## a-InGaZnO$_4$ (cooling rate 270 K/ps), O atom (bonded to 3 In and 1 Ga; 3.28 Å from the defect) at interstitial H (charge +1; as a hydroxyl; nearest metals Ga at 2.3 Å, Ga at 2.5 Å, In at 3.2 Å, Ga at 3.4 Å and In at 3.5 Å)
r2SCAN results
remark: such values missed their lab check; a learned potential made the glass; includes a lasting rearrangement of the glass
¹⁷O quadrupolar coupling constant C_Q: 2.53 MHz
EFG asymmetry parameter η: 0.44